We ran scalar-relativistic Hartree-Fock on the C–Ti pair (neutral atoms, isolated) (lowest-energy state found, with respect to the isolated atoms) (remark: not checked against measurements) and found that its V(r = 1.4 Å) is 2.223 eV.
When the S + S system (two neutral atoms in free space) (lowest-energy state found, with respect to the isolated atoms) is calculated with scalar-relativistic LDA (remark: not checked against measurements), the V(r = 0.45 Å) is 865.6 eV, the V(r = 0.5 Å) is 640.7 eV, the V(r = 0.6 Å) is 376.2 eV, the V(r = 0.7 Å) is 238.2 eV, the V(r = 0.8 Å) is 158.8 eV and the V(r = 0.9 Å) is 105.4 eV.
When the O–Cr pair (neutral atoms, isolated) (lowest-energy state found, with respect to the isolated atoms) is calculated with scalar-relativistic CCSD(T) (remark: not checked against measurements), the V(r = 0.125 Å) is 9512.5 eV, the V(r = 0.15 Å) is 6931.6 eV, the V(r = 0.2 Å) is 3974.5 eV, the V(r = 0.25 Å) is 2458.8 eV, the V(r = 0.3 Å) is 1624.0 eV and the V(r = 0.35 Å) is 1132.4 eV.
When the V–As pair (neutral atoms, isolated) (lowest-energy state found, with respect to the isolated atoms) is calculated with scalar-relativistic MP2 (remark: not checked against measurements), the V(r = 0.6 Å) is 695.9 eV, the V(r = 0.7 Å) is 418.6 eV, the V(r = 0.8 Å) is 263.0 eV, the V(r = 0.9 Å) is 165.9 eV, the V(r = 1 Å) is 104.4 eV and the V(r = 1.1 Å) is 66.87 eV.
We ran scalar-relativistic r²SCAN on an isolated pair of neutral Be and Sc atoms (lowest electronic state found, relative to the separate atoms) (remark: not checked against measurements) and found that its V(r = 1.3 Å) is 6.911 eV, its V(r = 1.4 Å) is 4.973 eV, its V(r = 1.5 Å) is 3.596 eV, its V(r = 1.6 Å) is 2.549 eV, its V(r = 1.8 Å) is 1.001 eV and its V(r = 2 Å) is -0.158 eV.
We ran scalar-relativistic CCSD(T) on the Ne–Hf pair (neutral atoms, isolated) (lowest-energy state found, with respect to the isolated atoms) (remark: not checked against measurements) and found that its V(r = 0.6 Å) is 569.1 eV and its V(r = 0.7 Å) is 321.7 eV.
We ran scalar-relativistic LDA on the O–Ne pair (neutral atoms, isolated) (lowest-energy state found, with respect to the isolated atoms) (remark: not checked against measurements) and found that its V(r = 0.3 Å) is 858.0 eV, its V(r = 0.35 Å) is 596.4 eV, its V(r = 0.4 Å) is 419.8 eV, its V(r = 0.45 Å) is 299.3 eV, its V(r = 0.5 Å) is 215.4 eV and its V(r = 0.6 Å) is 115.1 eV.
When the Mg–Zr pair (neutral atoms, isolated) (lowest-energy state found, with respect to the isolated atoms) is calculated with scalar-relativistic r²SCAN (remark: not checked against measurements; r2SCAN's free Zr atom has a configuration that isn't the lowest in CCSD(T)), the V(r = 1.5 Å) is 15.03 eV, the V(r = 1.6 Å) is 10.70 eV, the V(r = 1.8 Å) is 5.521 eV, the V(r = 2 Å) is 2.599 eV, the V(r = 2.2 Å) is 1.005 eV and the V(r = 2.4 Å) is 0.118 eV.
We ran scalar-relativistic Hartree-Fock on the He–Mo pair (neutral atoms, isolated) (lowest-energy state found, with respect to the isolated atoms) (remark: not checked against measurements) and found that its V(r = 1.3 Å) is 6.758 eV, its V(r = 1.4 Å) is 4.630 eV, its V(r = 1.5 Å) is 3.225 eV, its V(r = 1.6 Å) is 2.296 eV, its V(r = 1.8 Å) is 1.258 eV and its V(r = 2 Å) is 0.761 eV.
We ran scalar-relativistic ωB97M-V on the Na–Rh pair (neutral atoms, isolated) (lowest-energy state found, with respect to the isolated atoms) (remark: not checked against measurements) and found that its V(r = 0.2 Å) is 9177.6 eV, its V(r = 0.25 Å) is 5640.1 eV, its V(r = 0.3 Å) is 3678.2 eV, its V(r = 0.35 Å) is 2533.8 eV, its V(r = 0.4 Å) is 1820.6 eV and its V(r = 0.45 Å) is 1327.6 eV.
We ran scalar-relativistic r²SCAN on an isolated pair of neutral Ru and Ag atoms (lowest electronic state found, relative to the separate atoms) (remark: not checked against measurements) and found that its V(r = 1.4 Å) is 35.54 eV, its V(r = 1.5 Å) is 22.99 eV, its V(r = 1.6 Å) is 14.80 eV, its V(r = 1.8 Å) is 5.286 eV, its V(r = 2 Å) is 0.971 eV and its V(r = 2.2 Å) is -0.830 eV.
We ran scalar-relativistic CCSD(T) on an isolated pair of neutral Li and Xe atoms (lowest electronic state found, relative to the separate atoms) (remark: not checked against measurements) and found that its V(r = 0.15 Å) is 5451.2 eV, its V(r = 0.2 Å) is 3237.3 eV, its V(r = 0.25 Å) is 2056.3 eV, its V(r = 0.3 Å) is 1366.8 eV, its V(r = 0.35 Å) is 951.0 eV and its V(r = 0.4 Å) is 690.4 eV.
We ran scalar-relativistic MP2 on the Ba–La pair (neutral atoms, isolated) (lowest-energy state found, with respect to the isolated atoms) (remark: not checked against measurements; less sure, as one determinant describes the pair poorly) and found that its V(r = 0.8 Å) is 808.3 eV.
We ran scalar-relativistic LDA on the Ti–Hg pair (neutral atoms, isolated) (lowest-energy state found, with respect to the isolated atoms) (remark: not checked against measurements) and found that its V(r = 0.7 Å) is 732.9 eV, its V(r = 0.8 Å) is 431.5 eV, its V(r = 0.9 Å) is 264.3 eV, its V(r = 1 Å) is 166.9 eV, its V(r = 1.1 Å) is 107.4 eV and its V(r = 1.2 Å) is 70.16 eV.
We ran scalar-relativistic LDA on an isolated pair of neutral Ga and As atoms (lowest electronic state found, relative to the separate atoms) (remark: not checked against measurements) and found that its V(r = 0.6 Å) is 893.4 eV, its V(r = 0.7 Å) is 524.1 eV, its V(r = 0.8 Å) is 294.5 eV, its V(r = 0.9 Å) is 169.0 eV, its V(r = 1 Å) is 100.6 eV and its V(r = 1.1 Å) is 61.40 eV.
We ran scalar-relativistic Hartree-Fock on the Rb–La pair (neutral atoms, isolated) (lowest-energy state found, with respect to the isolated atoms) (remark: not checked against measurements) and found that its V(r = 1.4 Å) is 70.05 eV, its V(r = 1.5 Å) is 50.83 eV, its V(r = 1.6 Å) is 37.40 eV, its V(r = 1.8 Å) is 20.66 eV, its V(r = 2 Å) is 11.60 eV and its V(r = 2.2 Å) is 6.491 eV.